Q: What does DD-RSH-CAM give for the As<sub>O</sub> defect in rutile SnO<sub>2</sub> (space group P4<sub>2</sub>/mnm, no. 136)?
A: The distance between As and its nearest neighbor Sn in the 0 charge state is 2.38 Å, the displacement of As from the lattice site in charge state 0 is 0.43 Å, the distance between As and its nearest neighbor Sn in the -1 charge state is 2.37 Å and the displacement of As from the lattice site in charge state -1 is 0.74 Å.

Q: What does HSE06 give for As on O's site in α-SnO (space group P4/nmm)?
A: The distance between As and its nearest neighbor Sn in the -1 charge state is 2.58 Å and the displacement of As from the lattice site in charge state -1 is 0.08 Å.